First-principles data

Rh(111)/double-layer graphene coincidence interface containing P, most stable site, one solute atom per 0.81 nm², matched at 13:16 surface cells, rotated by 13.9°, graphene strained by -1.6% and -1.6% by r2SCAN+rVV10 (remark: an idealized interface, with no sites tried inside the graphene) => shortest P-Rh distance from the solute 2.43 Å, Bader charge of the P solute -0.14 e, Hirshfeld magnetic moment of the P solute 0.00 μB, Voronoi volume of the P solute 15.5 Å³